Simulation summary

H2 adsorbed on amorphous Ta2O5 with 4.7 OH per nm², carrying the product of O-H* + MoCp2H2 → O-MoH(C5H5)2* + H2 (1.27 nm² cell, gas at 10 Pa) was studied in transition-state theory on optB88-vdW//r2SCAN+rVV10 (remark: not checked against measurements; one patch of a glass that a learned potential made; the precursor's own reaction is doubtful; the slab has a lower form), where its log10 θ_mol,eq (fractional, non-reactive) at 250 °C equals -7.7.
Within transition-state theory on r2SCAN+rVV10, H2O adsorbed on a full inhibitor layer of butyl(dimethylamino)dimethylsilane (bound by SiMe2(nBu)(NMe2) + H* → SiC6H15* + C2H7N; 2.1 per nm²) on a-SiO2 with an OH site density of 4.1 sites/nm² (in-plane cell area 1.45 nm²) (remark: this method missed its lab check on layers' densities and losses; one patch of a glass that a learned potential made; the slab has a lower form) is found to have an Arrhenius E_des for intact molecular desorption at 250 °C of 0.45 eV, a log10(A_des / s⁻¹) for molecular desorption at 250 °C of 16.8, a log10 k_des (k_des in s⁻¹) for desorption of the intact molecule at 150 °C of 11.4 and a log10 k_des (k_des in s⁻¹) for desorption of the intact molecule at 250 °C of 12.5.
Within transition-state theory on r2SCAN+rVV10, the reaction C4H12NOSi* + H2O → C4H13NOSi + OH* at a full inhibitor layer of bis(dimethylamino)dimethylsilane (bound by SiMe2(NMe2)2 + H* → SiC4H12N* + C2H7N; 2.0 per nm²) on OH-terminated a-MoO3 (4.1 OH/nm²) as a model for molybdenum native oxide (1.46 nm² slab cell, gas phase at 10 Pa) (remark: this method missed its lab check on layers' densities and losses; from a constrained structure, not a true saddle; one patch of a glass that a learned potential made; with estimated vibrations) is found to have a log₁₀ of the Arrhenius prefactor for the surface reaction starting from the adsorbed state, in s⁻¹, at 250 °C of 15.3 and a log10 of the forward rate constant from the adsorbed state (s⁻¹) at 250 °C of -0.1.
Within rev-vdW-DF2//r2SCAN+rVV10, (tert-butyl)phosphine adsorbed on p(2×2) asymmetric-dimer structure of clean Ge(100) (in-plane cell area 1.28 nm²) (remark: this method missed its lab check on desorption) is found to have a molecular adsorption energy, E(surface + molecule) − E(surface) − E(molecule) of -1.26 eV.
The reaction N-H* + HfCl4 → N-HfCl3* + HCl at a full inhibitor layer of phenol (bound by phenol → C6H5O* + H*; 1.7 per nm²), less one molecule per cell, on amorphous Si3N4, surface groups: 4.3 NH2/nm² + 4.3 NH/nm² (in-plane cell area 1.16 nm²) was studied in r2SCAN+rVV10 (remark: one patch of a glass that a learned potential made; the slab has a lower form), where its net Bader charge of the reacting N atom at the TS equals -1.63 e, its net Bader charge of the reacting H atom at the TS equals 0.46 e, its net Bader charge of the reacting Hf atom at the TS equals 2.52 e and its net Bader charge of the reacting Cl atom at the TS equals -0.76 e.
The reaction Hf(NEtMe)4 → C12H31HfN4* + H* (by C-H scission; Hf(NEtMe)4 = tetrakis(ethylmethylamido)hafnium) on clean (010) surface of orthorhombic NiSi (Pnma, b < a and b < c) (in-plane cell area 2.26 nm²) was studied in rev-vdW-DF2//r2SCAN+rVV10 (remark: r2SCAN+rVV10 missed its lab check on barriers; the slab has a lower form), where its activation barrier from the adsorbed state equals 1.01 eV and its TS energy relative to separated reactants equals -1.52 eV.
MoO2Br2 adsorbed on a full inhibitor layer of aniline (bound by aniline → C6H6N* + ½ H2; 2.7 per nm²), less one molecule per cell, on bare W(110) (1.48 nm² cell, gas at 10 Pa) was studied in transition-state theory on rev-vdW-DF2//r2SCAN+rVV10 (remark: not checked against measurements; with estimated vibrations), where its log10 θ_mol,eq (fractional, non-reactive) at 400 °C equals 0.0.
Within r2SCAN+rVV10, the reaction MoO2Cl2 → MoO2Cl* + Cl* at a full inhibitor layer of butylphosphonic acid (bound by BuPO3H2 → PC4H10O3* + ½ H2; 4.8 per nm²), less one molecule per cell, on clean Pt(111) (in-plane cell area 1.67 nm²) (remark: an unconfirmed saddle; the reference layer relaxed to a lower form) is found to have a reacting Mo–Cl bond distance at the saddle point of 3.10 angstrom and a reacting Cl–Pt bond distance at the saddle point of 2.53 angstrom.
Within rev-vdW-DF2//r2SCAN+rVV10, the reaction Hf(NMe2)4 → C8H23HfN4* + H* (by C-H scission; Hf(NMe2)4 = tetrakis(dimethylamido)hafnium) at a full inhibitor layer of benzenethiol (bound by PhSH → C6H5S* + ½ H2; 1.9 per nm²), less one molecule per cell, on clean Ru(0001) (in-plane cell area 1.57 nm²) (remark: not checked against measurements) is found to have a TS energy relative to separated reactants of -1.76 eV, an activation barrier from the adsorbed state of 0.38 eV, a TS energy on the inhibited surface relative to that on the uninhibited surface, each at its best site of 1.07 eV and a reaction energy to the adsorbed products, relative to the separated reactants of -2.41 eV.
H2O adsorbed on a full inhibitor layer of isopropanol (bound by iPrOH + OH* → C3H7O* + H2O; 5.0 per nm²) on a-HfO2 with an OH site density of 6.7 sites/nm² (in-plane cell area 1.19 nm²) was studied in rev-vdW-DF2//r2SCAN+rVV10 (remark: r2SCAN+rVV10 missed its lab check on layers' densities and losses; one patch of a glass that a learned potential made), where its molecular adsorption energy, E(surface + molecule) − E(surface) − E(molecule) equals -0.75 eV.
Within transition-state theory on r2SCAN+rVV10, the reaction O-H* + Ru(EtCp)2 → O-Ru(EtCp)* + EtCpH (Ru(EtCp)2 = bis(ethylcyclopentadienyl)ruthenium) on GaN(0001) surface terminated by OH on three quarters of the top Ga and by H2O on the remaining quarter (1.05 nm² slab cell, gas phase at 10 Pa) (remark: this method missed its lab check on sticking probabilities; a lower path may exist; the polar slab has an unscreened field; the slab has a lower form) is found to have an Arrhenius activation energy E_a with the adsorbed state as initial state, T = 250 °C of 2.42 eV, a log₁₀ of the Arrhenius prefactor for the surface reaction starting from the adsorbed state, in s⁻¹, at 250 °C of 12.3, a log10 of the forward rate constant from the adsorbed state (s⁻¹) at 250 °C of -11.1, a log10(k_−1/s⁻¹) for the reverse step at 250 °C of 4.9 and a log10 of the probability of reaction per gas-surface collision at 250 °C of -21.7.
The reaction Ru(EtCp)(dmpd) → Ru(EtCp)* + dmpd* (Ru(EtCp)(dmpd) = (2,4-dimethylpentadienyl)(ethylcyclopentadienyl)ruthenium) on clean Co(0001) (in-plane cell area 0.84 nm²) was studied in rev-vdW-DF2//r2SCAN+rVV10 (remark: not checked against measurements), where its reaction energy to the adsorbed products, relative to the separated reactants equals -2.00 eV.
The reaction N-H* + MoOCl4 → N-MoOCl3* + HCl on TiN(111) capped with a complete NH layer in place of the next N layer (in-plane cell area 0.93 nm²) was studied in rev-vdW-DF2//r2SCAN+rVV10 (remark: not checked against measurements), where its E(separated products) − E(separated reactants) equals -0.54 eV and its energy of the separated products relative to the separated reactants, with surface annealing equals -1.13 eV.
Tricarbonyl(2,3-dimethylbutadiene)ruthenium adsorbed on bare amorphous Al2O3 (1.11 nm² cell) was studied in transition-state theory on optB88-vdW//r2SCAN+rVV10 (remark: not checked against measurements; one patch of a glass that a learned potential made), where its Arrhenius E_des for intact molecular desorption at 250 °C equals 1.21 eV, its log10 k_des (k_des in s⁻¹) for desorption of the intact molecule at 150 °C equals 4.9, its log10 k_des (k_des in s⁻¹) for desorption of the intact molecule at 250 °C equals 7.7, its log10 k_des (k_des in s⁻¹) for desorption of the intact molecule at 350 °C equals 9.6 and its log10 k_des (k_des in s⁻¹) for desorption of the intact molecule at 450 °C equals 10.9.
Within transition-state theory on HSE06-D3(BJ)//r2SCAN+rVV10, the reaction [C6H6N]* + MoO2Cl2 → Cl* + [C6H6N]MoO2Cl at a full inhibitor layer of aniline (bound by aniline + OH* → C6H6N* + H2O; 4.9 per nm²), less one molecule per cell, on hydroxyl-covered wurtzite ZnO(0001) (bridging OH coverage 5.6 nm⁻²) (1.44 nm² slab cell, gas phase at 10 Pa) (remark: not checked against measurements; an unconfirmed saddle; the polar slab has an unscreened field; with estimated vibrations) is found to have a log10(r_net / s⁻¹) per site at 250 °C, competing reactions neglected of 4.0, a log10(r_net / s⁻¹) per site at 400 °C, competing reactions neglected of 3.2 and a log10(r_net / s⁻¹) per site at 550 °C, competing reactions neglected of 2.4.
Dichlorobis(cyclopentadienyl)hafnium adsorbed on amorphous-like RuO2 layer on Ru(0001) with 3.8 surface OH per nm² (modelling Ru's native oxide) (in-plane cell area 1.57 nm²) was studied in optB88-vdW//r2SCAN+rVV10 (remark: not checked against measurements; includes a rearrangement of the surface; its electronic state is in doubt; one patch of a glass that a learned potential made), where its molecular adsorption energy, E(surface + molecule) − E(surface) − E(molecule) equals -1.52 eV.
Within transition-state theory on rev-vdW-DF2//r2SCAN+rVV10, MoOCl4 adsorbed on Si0.5Ge0.5(100)-(2×1), with one H on each dimer atom (1.22 nm² cell, gas at 10 Pa) (remark: not checked against measurements; an electron probably moves on adsorption; one random arrangement of the alloy) is found to have a log10 θ_mol,eq (fractional, non-reactive) at 250 °C of -5.3.
Within optB88-vdW//r2SCAN+rVV10, HfCl4 adsorbed on a full inhibitor layer of (dimethylamino)trimethylsilane (bound by SiMe3(NMe2) → SiC5H14N* + ½ H2; 1.9 per nm²), less one molecule per cell, on clean Cu(110) (in-plane cell area 1.08 nm²) (remark: not checked against measurements; the inhibitors move aside, over an unknown barrier) is found to have a molecular adsorption energy, E(surface + molecule) − E(surface) − E(molecule) of -1.85 eV.
Within transition-state theory on optB88-vdW//r2SCAN+rVV10, the reaction O-H* + MoOCl4 → O-MoOCl3* + HCl on hydroxylated rutile SnO2(110), with 4.7 terminal OH and 4.7 bridging OH per nm² (1.29 nm² slab cell, gas phase at 10 Pa) (remark: not checked against measurements; a lower, reacted state exists; other bonds change too; sensitive to the slab's thickness) is found to have an Arrhenius activation energy for desorption of the gaseous product at 250 °C of 0.43 eV and a log10 of the first-order rate constant for desorption of the gaseous product in s⁻¹ at 250 °C of 10.5.
The reaction Hf(NMe2)4 → C8H23HfN4* + H* (by C-H scission, with the H going to the surface's N; Hf(NMe2)4 = tetrakis(dimethylamido)hafnium) on bare cubic TaN(100), distorted (1.54 nm² cell) was studied in r2SCAN+rVV10 (remark: the ideal slab's distortion is peculiar to this cell), where its d_TS(H–N) of the bond formed in the reaction equals 1.23 angstrom, its C–H separation at the saddle point for the bond that breaks equals 1.51 angstrom and its lower bound on the magnitude of the imaginary vibrational frequency at the transition state equals 1110 cm⁻¹.
Within HSE06-D3(BJ)//r2SCAN+rVV10, the reaction Ru(acac)2* + H2 → RuH(acac)* + Hacac on amorphous TiO2 with 4.1 OH per nm², carrying the product of O-H* + Ru(acac)3 → O-Ru(acac)2* + Hacac (in-plane cell area 1.46 nm²) (remark: not checked against measurements; one patch of a glass that a learned potential made; the precursor's own reaction is doubtful) is found to have a reaction energy to the adsorbed products, relative to the separated reactants of 0.68 eV, an E(separated products) − E(separated reactants) of 1.16 eV and an energy of desorption of the volatile product of 0.48 eV.
The reaction Si-H* + RuO4 → Si-(RuO4·H)* on Si(100)-(2×1), with one NH2 and one H on each dimer, and every NH2 on the same side of the row (1.18 nm² cell) was studied in r2SCAN+rVV10 (remark: this method missed its lab check on barriers; a lower path may exist; a lower, reacted state exists; an electron probably moves on adsorption), where its activation barrier from the adsorbed state equals 0.13 eV.
The reaction O-[C6H11]* + MoCl5 → O-MoCl4* + [C6H11]Cl at a full inhibitor layer of 3-hexyne (bound by hexyne + H* → C6H11*; 2.7 per nm²), less one molecule per cell, on amorphous WO3 with 4.1 OH per nm² (a model of tungsten's native oxide) (1.46 nm² cell) was studied in optB88-vdW//r2SCAN+rVV10 (remark: not checked against measurements; may be too low, as electrons probably enter the slab's coarsely sampled conduction band; one patch of a glass that a learned potential made; other bonds change too), where its reaction energy to the adsorbed products, relative to the separated reactants equals -0.64 eV and its E(separated products) − E(separated reactants) equals -0.18 eV.
The reaction Mo(PhEt)2 → C16H19Mo* + H* (by C-H scission; Mo(PhEt)2 = bis(ethylbenzene)molybdenum) at a full inhibitor layer of butylphosphonic acid (bound by BuPO3H2 → PC4H10O3* + ½ H2; 5.9 per nm²), less one molecule per cell, on clean Mo(110) (1.54 nm² slab cell, gas phase at 10 Pa) was studied in transition-state theory on rev-vdW-DF2//r2SCAN+rVV10 (remark: not checked against measurements; a structure isn't fully relaxed; from a constrained structure, not a true saddle; the reference layer relaxed to a lower form; with estimated vibrations), where its log10 of the forward rate constant from the adsorbed state (s⁻¹) at 250 °C equals -35.2.
The reaction O-H* + HfCp2Me2 → O-Hf(C5H5)Me2* + CpH (HfCp2Me2 = bis(cyclopentadienyl)dimethylhafnium) on wurtzite CoO(0001) with 5.7 bridging OH per nm² (a model of cobalt's native oxide) (1.40 nm² cell, gas at 10 Pa) was studied in transition-state theory on optB88-vdW//r2SCAN+rVV10 (remark: r2SCAN+rVV10 missed its lab check on sticking probabilities; a lower path may exist; this method nearly closes the oxide's gap; with estimated vibrations), where its log10 of the forward rate constant from the adsorbed state (s⁻¹) at 250 °C equals 3.9.
Within transition-state theory on r2SCAN+rVV10, the reaction Co(C5H5)* + H2 → CoH* + CpH on Cu2O(100) with 5.6 bridging OH per nm² (a model of copper's native oxide), carrying the product of O-H* + CoCp2 → O-Co(C5H5)* + CpH (1.43 nm² slab cell, gas phase at 10 Pa) (remark: not checked against measurements; its electronic state is in doubt; the precursor's own reaction is doubtful) is found to have an Arrhenius activation energy for desorption of the gaseous product at 250 °C of 1.36 eV, a log10 of the attempt frequency for desorption of the volatile product in s⁻¹ at 250 °C of 18.2 and a log10 of the first-order rate constant for desorption of the gaseous product in s⁻¹ at 250 °C of 5.1.
Within HSE06-D3(BJ)//r2SCAN+rVV10, the reaction Ru(tmm)(CO)3 → RuC7H6O3* (in which the surface's O-H bond parts; Ru(tmm)(CO)3 = tricarbonyl(trimethylenemethane)ruthenium) at a full inhibitor layer of butanethiol (bound by BuSH + OH* → C4H9S* + H2O; 5.8 per nm²), less one molecule per cell, on hydroxylated hexagonal La2O3(0001), with 10.0 OH per nm² (1.20 nm² cell) (remark: not checked against measurements; a higher saddle may lie on the way; an unconfirmed saddle; the slab has a lower form; the surface has many forms, and lower ones may exist) is found to have a TS energy relative to separated reactants of 1.81 eV, an activation barrier from the adsorbed state of 2.44 eV and a TS energy on the inhibited surface relative to that on the uninhibited surface, each at its best site of 2.03 eV.